First-principles data

- Ga2CuLi4SbS8 (Pc, no. 7): r2SCAN+rVV10 bulk elastic modulus 48 GPa
- TiNiBa2O6 (R3m, no. 160): DFT-r2SCAN average volume per atom 12.9 Å³/atom
- Sb4PoTe2 (R-3m, no. 166): r2SCAN+D4 average volume per atom 32.5 Å³/atom
- LiThCu4 (P63mc), (10-10) surface: DFT-r2SCAN specific surface energy 1.31 J m⁻²